First-principles data

Crystal & System & Functional & Remark & ¹⁷O quadrupolar coupling constant C_Q [MHz] \\
\hline
InGaZnO$_{4}$ (amorphous) & O atom (bonded to 1 In and 3 Ga; 3.83 Å from the defect) at interstitial H (charge -1; as H on metal; nearest metals Zn at 1.6 Å, Ga at 1.7 Å, Zn at 3.0 Å, Zn at 3.2 Å and Ga at 3.3 Å) & LAK on r2SCAN geometries & such values missed their lab check; a learned potential made the glass; usually not the lowest form at this charge & 1.81 \\